Calculated properties

| Formula | Symmetry | Case | Functional | Remark | Result |
|---|---|---|---|---|---|
| Cu2CoSrO4 | P4/mmm | - | DFT-HSE06 | - | ΔHf -1.26 eV atom⁻¹ |
| BiSb3Se6 | Cm | - | PET-OMAD-S+D3(BJ) (machine-learned potential) | - | ΔHf -0.27 eV atom⁻¹ |
| Na2CN2 | C2/m | - | GAM | - | atomic volume 13.6 Å³/atom |
| Zr4B2SnGe | P-6m2 | - | PET-MAD-S 1.6 (machine-learned potential) | - | Hill shear modulus 68.22 GPa; Young's modulus E in the Hill approximation 167.7 GPa; elastic modulus C11 179.7 GPa; elastic modulus C12 57.55 GPa; elastic modulus C13 66.62 GPa; elastic modulus C33 189.9 GPa |
| ZnCuY2As2O2 | P-4m2 | ε_biax = +0.8% in the (110) plane | DFT-PBEsol | - | DOS near EF (about ±0.2 eV) 0.189 states/eV per atom; strain-induced change in total energy 0.998 meV per atom; average in-plane stress (tensile positive) 1.199 GPa |
| GaLi2Rh | P4/mmm | - | SCAN | doubtful: it includes the strain energy of another functional's geometry | ΔHf -0.47 eV atom⁻¹ |
| VMoP | P-62m | keeping the NbVP lattice | MGGAC | - | DOS near EF (about ±0.2 eV) 0.805 states/eV per atom |
| PtHfSr | P4/nmm | - | SevenNet-l3i5 (machine-learned potential) | - | ΔHf -0.70 eV atom⁻¹ |
| FrLiHgTeSe | C2221 | - | DFT-PBEsol | - | lowest zone-centre optic mode frequency (negative when imaginary) 26.99 cm-1 |
| Ag2Y2Ba2SeS5 | Cm | - | MACE-MPA-0 (machine-learned potential) | - | lowest zone-centre optic mode frequency (negative when imaginary) 23.61 cm-1 |
| Rh9VTi2 | P-3m1 | - | MS-PBEl | - | DOS near EF (about ±0.4 eV) 0.713 states/eV per atom; mixing energy relative to TiRh3 and VRh3 in the Pm-3m structure -6.983 meV per atom |
| Sn3Pb3S4Se2 | P3m1 | uniaxial strain ∥ [0001]: -1% | B3PW91 | - | theoretical energy band gap 0.77 eV |
| Ti2ScSi2 | P4/mbm | - | PET-MAD-S 1.6 (machine-learned potential) | - | elastic modulus C44 109.0 GPa; polycrystalline Poisson's ratio ν (Hill average) 0.191; polycrystalline longitudinal sound velocity 7.653 km/s; transverse elastic wave velocity in the polycrystal 4.731 km/s; Debye temperature from elastic constants 612.0 K |
| CuNiCo | I4mm | - | DFT-PBEsol | - | atomic volume 10.7 Å³/atom |
| Sn3NiBa | I4mm | - | DFT-HSE06 | - | atomic volume 25.4 Å³/atom |
| InMn2Ge | P4/mmm | - | PET-OMat-S (machine-learned potential) | - | incompressibility 79 GPa |